Calculated properties

Within r2SCAN ΔSCF on r2SCAN+rVV10 geometries, a C atom (bonded to 2 H and 2 C; the lower in binding energy of 2 such) of intact adsorbed BuSH on dried non-crystalline SiO2 with strained, surface-exposed Si and free OH at an areal density of 1.4 nm⁻² (θ = 0.69 nm⁻²) (remark: not checked against measurements; one small patch, and a learned potential made the glass; the surface is metastable, as it has a lower form) is found to have a core-level C 1s binding-energy shift (relative to C bonded to 2 H and 2 C in gaseous BuSH, 1.52 and 1.53 Å from its heavy neighbours) of 0.04 eV, an initial-state part of the C 1s shift (relative to C bonded to 2 H and 2 C in gaseous BuSH, 1.52 and 1.53 Å from its heavy neighbours) of 0.80 eV and a final-state (screening) part of the C 1s shift (relative to C bonded to 2 H and 2 C in gaseous BuSH, 1.52 and 1.53 Å from its heavy neighbours) of -0.76 eV.
Within r2SCAN ΔSCF, a C_{N}-O_{N} pair in beta-trisilicon tetranitride (charge 0, on the N site with 3 Si at 1.73 to 1.74 Å and the N site with 3 Si at 1.73 Å, atom: C with 3 Si at 1.71 to 1.76 Å, part of the defect) (remark: such values missed their lab check) is found to have a C 1s core-level shift with respect to C_Si in the 0 charge state of -8.15 eV, an initial-state C 1s binding-energy shift with respect to the C_Si defect with charge 0 of -7.93 eV and a final-state relaxation contribution to the C 1s BE shift (reference: C on the Si sublattice at charge 0) of -0.22 eV.